Simulation summary

DFT-r2SCAN predicts that a free-standing 0.46 nm diameter [100] nanowire of Mo2N (I4_1/amd, #141) (modeled as a periodic Mo4N2 cell of 6 atoms) has a bond deficit of the ideal cut normalised to the bulk bond count (r_cut = 2.51 Å) of 33 % and a ratio of undercoordinated to total atoms N_uc/N_tot for the ideal bulk truncation of 67 %. DFT-HSE06 gives Ge migration by the interstitial mechanism in 4H-SiC (P63mc) (path: the lowest for long-range travel within one plane, charge 0) (remark: a rival form or path lies close; not checked against measurements) a migration volume (positive if pressure raises the barrier) of -3.8 Å^3, a strain derivative of the migration barrier for biaxial strain in the (001) plane (tensile positive) of 129 meV/%, a min. dE_m/dε over orientations (uniaxial stress ∥ [100], tensile ε > 0) of -76 meV/% and a highest change in migration barrier per unit tensile strain over all orientations, uniaxial stress along [100] of 209 meV/%.